DFT results

the gas-phase dissociative ionization e⁻ + LiH → Li + H⁺ + 2 e⁻ by B2GP-PLYP-D3(BJ)//ωB97X-D3(BJ) (remark: not checked against measurements) => thermodynamic threshold (T = 0 K) 15.84 eV
the reaction CH3O* → HCHO* + H* on Al/Ni-terminated NiAl(110) by RPBE//rev-vdW-DF2 => forward barrier E_a,fwd, referenced to the adsorbed reactant 1.38 eV
gaseous SnMe2(NCO), name: (isocyanato)dimethyltin by ωB97M-V//ωB97X-D3(BJ) (remark: not checked against measurements) => AEA 2.44 eV
glassy InGaZnO4, Ga atom (neighbours O at 1.83, 1.85, 1.86 and 1.92 Å; nearest metal Zn at 2.89 Å; 6.32 Å from the defect) at an O vacancy holding one H (charge 0; as H on metal; the missing O was bonded to 3 In and 1 Zn; nearest metals In at 2.1 Å, Zn at 2.3 Å, In at 2.5 Å, In at 2.8 Å and Ga at 3.0 Å) by HSE06 on r2SCAN geometries (remark: not checked against measurements; a learned potential made the glass; this method's Ga and In couplings were 30 to 70% too small in two measured radicals; the isotropic part lacks core polarization; this form is never the stable one in HSE06) => ⁶⁹Ga Fermi-contact hyperfine constant -37.0 MHz, principal value of A(⁶⁹Ga) with the smallest magnitude -26.7 MHz, intermediate-magnitude principal value of the ⁶⁹Ga hyperfine tensor -42.1 MHz, ⁶⁹Ga hyperfine principal value (largest in magnitude) -42.4 MHz
silicon oxycarbide (amorphous, 9 at% C, 0 at% H, model formula Si42C10O64), one HF molecule by transition-state theory on rev-vdW-DF2 on r2SCAN+rVV10 geometries (remark: not checked against measurements; the glass is a bond-switching model; may hold only below about 10^3 Pa; for the intact gas, which may also react with the glass; uncertain by an order of magnitude or more; a real film may be far more permeable; in some cells a lower path may be missing, or one of the path's saddles is unconfirmed, so the barrier may be too low) => log10 of the permeability coefficient in mol/(m·s·Pa) at infinite dilution and 25 °C, median over 5 simulation cells -14.4
beta-Si3N4 in P63/m, Fe on Si's site, charge -2, spin 2, about Cs symmetry, nucleus: Si with 4 N at 1.65 to 1.75 Å, 3.08 Å from the atom with the most spin by PBEsol on HSE06 geometries => Voronoi spin population of the atom 0.016 electrons
gaseous Si2H4, name: disilene by ωB97M-V//ωB97X-D3(BJ) => Si 3p AO contribution to the ionized MO (vertical ionization) 95 %, fraction of the orbital vacated by vertical ionization not spanned by the occupied free-atom shells 5 %, hole-orbital RMS radius (vertical ionisation) 1.8 Å
gas-phase cleavage of the parent ion GaF(OH)⁺ into the fragment ion Ga(OH)⁺ and atomic F by ωB97M-V//ωB97X-D3(BJ) (remark: not checked against measurements) => reaction energy for dissociation at 0 K 4.27 eV
gas-phase reaction In(OiPr)3 + HF → InF(OiPr)2 + iPrOH by ωB97M(2)//PBE0-D3(BJ) (remark: not checked against measurements) => heat of reaction at 298 K (ΔH, negative if exothermic) -20.9 kJ/mol
diamond cubic silicon in Fd-3m, Zr interstitial defect (Zr_i), charge +1, spin 3/2, about Td symmetry, nucleus: Si with 4 Si at 2.34 to 2.36 Å, 4.54 Å from the atom with the most spin, mean of 12 alike by PBEsol on HSE06 geometries => Voronoi spin population of the atom 0.016 electrons
*MoCl3 → *MoCl2 + *Cl on Mo3Si(110) (Si-terminated) by optB88-vdW//rev-vdW-DF2 (remark: this method puts whole depositions too far uphill) => energy change of the surface reaction, each species adsorbed on its own 0.01 eV
amorphous SiO2 with 4.1 OH per nm², isopropoxodimethylaluminium adsorbed on a full inhibitor layer of bis(dimethylamino)dimethylsilane (bound by SiMe2(NMe2)2 + H* → SiC4H12N* + C2H7N; 2.1 per nm²), less one molecule per cell,, 1.45 nm² cell by rev-vdW-DF2//r2SCAN+rVV10 (remark: not checked against measurements; one patch of a glass that a learned potential made; the reference layer relaxed to a lower form; the slab has a lower form) => molecular ΔE_ads (negative for binding) -1.41 eV
otherwise hydrogen-covered (0001) face of 4H-SiC with bilayer steps, reaction N2(g) → N2* (addition to dangling bonds; one N atom bonds to each site) at an atom of a step's edge and a top atom bonded to it (bare C and bare Si), 2.62 nm² supercell by HSE06-D3(BJ)//r2SCAN+rVV10 (remark: r2SCAN+rVV10 missed its lab check on barriers) => energy barrier measured from the adsorbed state 1.28 eV, E_TS relative to separated reactants 1.02 eV, activation energy of the reverse reaction 0.19 eV, maximum uphill energy along the reaction pathway, from any state to any later one 1.28 eV
Ge(100)-(2×1):Cl with one Cl per dimer atom, etch step (*Ge)2(*GeCl)GeCl + NH3(g) → (*Ge)2(*GeCl)Ge(NH2) + HCl(g) (NH3 replacing Cl), cell area 1.28 nm² by r2SCAN+rVV10 (remark: its k-points omit Γ, so the gap may be too wide) => vacuum-aligned HOMO level of the starting slab -6.41 eV, E_LUMO (slab, before reaction, vs. vacuum) -5.10 eV, vacuum-referenced energy of the slab's highest occupied state after reaction and desorption of any volatile product -6.15 eV, vacuum-referenced energy of the slab's lowest unoccupied state after reaction and desorption of any volatile product -4.81 eV
SiH2CH3* → CH3* + SiH2* on the Si-terminated TiSi(210) surface (b < c < a) by RPBE//rev-vdW-DF2 => forward barrier E_a,fwd, referenced to the adsorbed reactant 1.45 eV
SiHMe3 adsorbed on amorphous Al2O3 with 7.2 OH per nm², intact molecule, surface coverage 0.90 nm^-2 by r2SCAN+rVV10 (remark: one small patch, and a learned potential made the glass; the surface is metastable, as it has a lower form) => adsorption-induced deformation energy of the surface 0.03 eV, ΔE_def of the adsorbate 0.04 eV, interaction energy between the deformed adsorbate and the deformed surface -0.66 eV, nonlocal vdW term of the adsorption energy -0.36 eV
Heusler LuCu2In in Fm-3m, r2SCAN structure by r2SCAN meta-GGA => ballistic conductance per unit area across the (001) plane 0.527 ×10¹⁵ S/m², ballistic conductance per unit area across the (110) plane 0.536 ×10¹⁵ S/m², ballistic conductance per unit area across the (111) plane 0.573 ×10¹⁵ S/m²
gas-phase reaction Al(N(CH3)2)2(EtCp) → Al(cyclo[C(CH2)CHCHCHCH])(N(CH3)2)2 + CH3 by ωB97M-V//PBE0-D3(BJ) (remark: not checked against measurements) => ΔH_rxn at 298 K 329.6 kJ/mol
interstitial O2 molecule in a-InGaZnO of composition In:Ga:Zn = 1:1:2, charge -1, as a superoxide ion, with O bonded to Zn at 2.12 Å, and O bonded to Zn at 2.12 Å, Zn at 2.13 Å, Zn at 2.28 Å by r2SCAN meta-GGA (remark: a learned potential made the glass) => O–O bond length 1.344 Å, largest harmonic vibrational wavenumber with only the defect atoms free to move 1068 cm⁻¹, mean atoms-in-molecules (AIM) charge of that oxygen -0.45 e
aqueous cleavage of the Si-Cl bond of Si(OSiH3)3-Cl (a cluster model of SiO2 with leftover Cl) by water (helped by HF), 3 additional explicit H₂O, etchant at 1 mol L⁻¹, alternative pathway (direct, no adduct) rather than the lowest found by r2SCAN-D4/SMD//B3LYP-D4 (remark: this method missed its lab check) => largest free energy barrier at 25 °C measured from the reactants or any preceding minimum 60.8 kJ/mol
gas-phase silylation reaction MoO2I2 + SiH4 → MoO2(SiH3)I + HI by transition-state theory with Eckart tunneling on r2SCAN-D4//ωB97X-D3(BJ) (remark: not checked against measurements) => log10 of the high-pressure-limit rate constant (cm³ molecule⁻¹ s⁻¹) at 100 °C -34.5, log10 of the high-pressure-limit rate constant (cm³ molecule⁻¹ s⁻¹) at 200 °C -29.9, log10 of the high-pressure-limit rate constant (cm³ molecule⁻¹ s⁻¹) at 300 °C -26.8, log10 of the high-pressure-limit rate constant (cm³ molecule⁻¹ s⁻¹) at 400 °C -24.6
polar orthorhombic Hf0.5Zr0.5O2 (space group 29) with cation-site La at 6.25% and compensating O vacancies on 1.56% of the O sublattice, (111) growth plane, +3% biaxial strain, disorder represented by a single quasi-random Hf15Zr15La2O63 supercell by r2SCAN+rVV10 => effective coordination number of oxygen 3.2, d_mean(O), bond length 2.150 Å
one Ru atom on a free-standing graphene membrane with a N-substituted one-ring nanopore (6 C atoms missing, 6 rim atoms replaced by N) by HSE06+rVV10 on r2SCAN+rVV10 geometries (remark: the same calculation in r2SCAN+rVV10 missed its lab check) => adsorption energy at the most stable site, relative to the isolated atom (positive = bound) 4.27 eV, energy at the most stable site relative to an adatom on the pristine sheet -2.91 eV
gas-phase dissociation ZnEt(nPr) → ZnEt + nPr by PBE0-D3(BJ)//ωB97X-D3(BJ) (remark: not checked against measurements) => bond dissociation energy (BDE) at 0 K 2.71 eV